Simulation summary

* monoclinic ordered GaTe<sub>0.5</sub>Se<sub>0.5</sub> (C2/m): rVV10 bulk modulus 28 GPa
* rhombohedral CdAlSbSe (R3m): PBEsol bulk modulus 52 GPa